| crystal | symmetry | case | method | remark | energy of formation [eV per atom] | experiment |
|---|---|---|---|---|---|---|
| Ti2Pb2P3F3 | Pmmm | - | PBE | doubtful: it includes the strain energy of another functional's geometry | -1.33 | - |
| AlOCl | - | sheet | PBEsol | - | -2.44 | - |
| Ta3MoVC5 | R3m | - | PET-OMAD-S (machine-learned potential) | - | -0.49 | - |
| Ga2Zn4O7 | P63/mmc | - | vdW-DF | doubtful: it includes the strain energy of another functional's geometry | -1.72 | - |
| Zn5Mg2O7 | R3m | - | PBE+D2 | doubtful: it includes the strain energy of another functional's geometry | -1.83 | - |
| NiAs-type TiAs | - | - | r²SCAN | doubtful: it includes the strain energy of another functional's geometry | -1.07 | - |
| In3GaAlSb5 | R3m | - | MACE-MPA-0+D3(BJ) (machine-learned potential) | - | -0.05 | - |
| TiSiC2 | P3m1 | - | PBEsol | - | -0.11 | - |
| Ga3P2As | Cc | - | MACE-MPA-0+D3(BJ) (machine-learned potential) | - | -0.39 | - |
| PtNbSe2Te2 | P3m1 | - | LDA | doubtful: it includes the strain energy of another functional's geometry | -0.44 | - |
| CuAlNBr | R3m | - | PBE+D3(BJ) | - | 0.05 | - |
| RbGaCuAs2 | P-4m2 | - | PBE | doubtful: it includes the strain energy of another functional's geometry | -0.17 | - |
| FeHfB | P-62m | - | optB88-vdW | - | -0.64 | - |
| NiCuRu | I4mm | - | PET-OMat-S (machine-learned potential) | - | 0.17 | - |
| SiC | P63/mmc | - | rev-vdW-DF2 | - | 0.26 | SiC (phase not stated): formation enthalpy -66.98 kJ/mol (298 K) |
| Ta2Ba2O7 | Fd-3m | - | MACE-MPA-0+D3(BJ) (machine-learned potential) | - | -3.05 | - |
| ZrTi2NbN4 | P2/m | - | rev-vdW-DF2 | - | -1.77 | - |
| NbTi2Ba3O9 | Cmmm | - | RPBE | - | -2.99 | - |
| SnZnO3 | R32 | started as R32 | PBEsol | - | -1.61 | - |
| Ge4SSe2Te | Pm | - | LAK | doubtful: it includes the strain energy of another functional's geometry | -0.07 | - |
| Sn3Sb2 | Pn-3m | - | PBE | - | 0.19 | - |
| Al2Ga2NP3 | Cm | - | PBE | - | -0.52 | - |
| Y2ScInN4 | Pmmm | - | TPSS | - | -1.31 | - |
| PbHfSr2O6 | Fm-3m | - | PBEsol | - | -2.60 | - |